{"compound": "Cs3Au2I", "space_group": "Immm", "method": "HSE", "average volume per atom [Å^3/atom]": 54.8}
{"compound": "Hf2ZrCN2", "space_group": "No. 156", "system": "-1.5% uniaxial deformation along [11-20]", "method": "HSE", "average volume per atom [Å^3/atom]": 11.9}